Computed values

With DFT-r2SCAN, we obtain for Sn_Zn near the a-Al2O3/a-InGaZn4O7 interface (1.4 Å into the amorphous InGaZn4O7 from interface 2, at a site bonded to 4 O) (remark: one site in one model; shallow levels aren't counted; includes a wider rearrangement of the stack) a preferred charge state for a Fermi level at the valence band top of amorphous InGaZn4O7 of 2 e and a charge state of lowest formation energy at the conduction band minimum of amorphous InGaZn4O7 of 0.00 e.